Ni₃Si₀.₇₅Ga₀.₂₅ [Pm3̄m, #221], random substitutional alloy
functional: r2SCAN
mean magnitude of ms(Ni) inside atomic spheres: 0.16 μ_B

V₀.₇₆₂Ti₀.₂₃₈Te₂ [C2/m, #12], random substitutional alloy
functional: r2SCAN+rVV10
mean magnitude of ms(Ti) inside atomic spheres: 0.10 μ_B
mean magnitude of ms(V) inside atomic spheres: 1.63 μ_B
mean magnitude of ms(Te) inside atomic spheres: 0.11 μ_B

Sc0.25Ta0.75CoGe [Pnma], random alloy
functional: r2SCAN
mean magnitude of ms(Co) inside atomic spheres: 0.66 μ_B

CaV₁.₅Cr₀.₅O₄ [P2₁/c, #14], random substitutional alloy
functional: r2SCAN+U
mean magnitude of ms(Cr) inside atomic spheres: 2.42 μ_B
mean magnitude of ms(V) inside atomic spheres: 1.49 μ_B

Sr₁.₈Ca₀.₂CuO₃ [Immm, #71], random substitutional alloy
functional: r2SCAN
mean magnitude of ms(Cu) inside atomic spheres: 0.46 μ_B

Mo₀.₂₅Ir₀.₇₅O₂ [P4₂/mnm, #136], random substitutional alloy
functional: r2SCAN+U
mean magnitude of ms(Ir) inside atomic spheres: 0.11 μ_B
mean magnitude of ms(Mo) inside atomic spheres: 1.04 μ_B
mean magnitude of ms(O) inside atomic spheres: 0.06 μ_B

Gd₀.₃₇₅Y₀.₆₂₅VO₄ [I4₁/amd, #141], random substitutional alloy
functional: r2SCAN
mean magnitude of ms(Gd) inside atomic spheres: 6.87 μ_B

Al₃.₇₅Ni₀.₂₅C₃ [R3̄m, #166], random substitutional alloy
functional: r2SCAN
mean magnitude of ms(Ni) inside atomic spheres: 1.18 μ_B

W₀.₈₇₅Cr₀.₁₂₅Te₂ [P6₃/mmc, #194], random substitutional alloy
functional: r2SCAN+rVV10
mean magnitude of ms(Cr) inside atomic spheres: 2.46 μ_B
mean magnitude of ms(W) inside atomic spheres: 0.10 μ_B

Gd₀.₃₇₅Y₀.₆₂₅TaO₄ [C2/c, #15], random substitutional alloy
functional: r2SCAN
mean magnitude of ms(Gd) inside atomic spheres: 6.87 μ_B

Ga₁.₉₁₇Gd₀.₀₈₃O₃ [C2/m, #12], random substitutional alloy
functional: r2SCAN
mean magnitude of ms(Gd) inside atomic spheres: 6.80 μ_B

MnIr₀.₂₅Pd₀.₇₅ [P4/mmm, #123], random substitutional alloy
functional: r2SCAN
mean magnitude of ms(Mn) inside atomic spheres: 4.02 μ_B

SrMo0.5Ru0.5O3 [Pm-3m], random alloy
functional: r2SCAN+U
mean magnitude of ms(Ru) inside atomic spheres: 0.77 μ_B
mean magnitude of ms(Mo) inside atomic spheres: 0.79 μ_B

Sr₂V₀.₄₆₇Co₀.₅₃₃O₄ [I4/mmm, #139], random substitutional alloy
functional: r2SCAN+U
remark: One of its two starts of the spins gave no result, and may have been far lower, so its energies are only upper limits
mean magnitude of ms(Co) inside atomic spheres: 2.93 μ_B
mean magnitude of ms(O) inside atomic spheres: 0.09 μ_B

Zn₀.₃₇₅Mg₀.₆₂₅V₂O₄ [I4₁/a, #88], random substitutional alloy
functional: r2SCAN+U
mean magnitude of ms(V) inside atomic spheres: 1.50 μ_B

Fe₀.₂₅Zn₀.₇₅Ta₂O₆ [P4₂/mnm, #136], random substitutional alloy
functional: r2SCAN+U
mean magnitude of ms(Fe) inside atomic spheres: 3.48 μ_B

MnAl₀.₅Ir₀.₅ [P4/mmm, #123], random substitutional alloy
functional: r2SCAN
mean magnitude of ms(Mn) inside atomic spheres: 3.52 μ_B

CaMo₀.₇₅Fe₀.₂₅O₃ [Pnma, #62], random substitutional alloy
functional: r2SCAN+U
remark: One of its two starts of the spins gave no result, and may have been far lower, so its energies are only upper limits
mean magnitude of ms(Mo) inside atomic spheres: 0.81 μ_B
mean magnitude of ms(Fe) inside atomic spheres: 3.91 μ_B

Al₀.₇₅Mn₀.₂₅B₂ [P6/mmm, #191], random substitutional alloy
functional: r2SCAN
mean magnitude of ms(Mn) inside atomic spheres: 3.22 μ_B

Sr₂V₀.₃₇₅Sn₀.₆₂₅O₄ [I4/mmm, #139], random substitutional alloy
functional: r2SCAN+U
mean magnitude of ms(V) inside atomic spheres: 0.79 μ_B

CuTi₁.₅Co₀.₅S₄ [Fd3̄m, #227], random substitutional alloy
functional: r2SCAN
mean magnitude of ms(Ti) inside atomic spheres: 0.25 μ_B
mean magnitude of ms(Co) inside atomic spheres: 0.11 μ_B

FePd0.5Ni0.5 [P4/mmm], random alloy
functional: r2SCAN
mean magnitude of ms(Fe) inside atomic spheres: 3.10 μ_B
mean magnitude of ms(Ni) inside atomic spheres: 0.83 μ_B
mean magnitude of ms(Pd) inside atomic spheres: 0.35 μ_B

Fe₀.₂₅Sc₀.₇₅F₃ [R3̄c, #167], random substitutional alloy
functional: r2SCAN+U
mean magnitude of ms(Fe) inside atomic spheres: 4.11 μ_B

Fe₀.₇₃₃Ta₀.₂₆₇B [Cmcm, #63], random substitutional alloy
functional: r2SCAN
mean magnitude of ms(Fe) inside atomic spheres: 2.27 μ_B